DFT results

Formula, Space group, Functional, Result
Sr2Si5N8, Pmn21, r2SCAN meta-GGA, hole effective mass along the a axis 0.95 m0; hole effective mass along the b axis 2.4 m0; m_h* along c 5.1 m0
scheelite-type RbRuO₄, -, r2SCAN meta-GGA, hole effective mass in the ab plane 17 m0
C₁₈H₁₅BrO₃, P2₁, r2SCAN+rVV10, hole effective mass along the a axis 3.1 m0; hole effective mass along the b axis 4.0 m0
CaPtIrO₆, P3̄1c, r2SCAN meta-GGA, hole effective mass in the ab plane 2.5 m0; m_h* along c 8.8 m0